{"compound": "methylated amorphous SiO2 (a model of SiOCH), with 2.8 Si-CH3 and 1.4 OH per nm²", "system": "pinacolborane adsorbed, 1.45 nm² cell", "method": "transition-state theory on rev-vdW-DF2//r2SCAN+rVV10", "remark": "not checked against measurements; one patch of a glass that a learned potential made; the slab may have a lower form", "Arrhenius activation energy of molecular desorption (250 °C) [eV]": 0.60, "log10 of the rate constant of molecular desorption in s⁻¹ (150 °C)": 10.2, "log10 of the rate constant of molecular desorption in s⁻¹ (250 °C)": 11.6, "log10 of the rate constant of molecular desorption in s⁻¹ (350 °C)": 12.5, "log10 of the rate constant of molecular desorption in s⁻¹ (450 °C)": 13.1}